Calculated properties

C₄H₁₀N₂O (P2₁/c) was studied in HSE06, where its calculated smallest direct band-gap energy Eg,dir equals 7.09 eV and its calculated Eg^SOC equals 7.06 eV.
Within HSE06, the cesium sodium gallium fluoride CsNa₂GaF₆ (R3) is found to have a calculated smallest direct band-gap energy Eg,dir of 8.17 eV and a calculated Eg^SOC of 8.01 eV.